DFT results

Formula, Space group, Theory, Lowest q = 0 optical phonon frequency ν_opt (minus sign if imaginary) [cm⁻¹]
LuBiIn2O6, P-3m1, MACE-MPA-0 (machine-learned potential), 43.55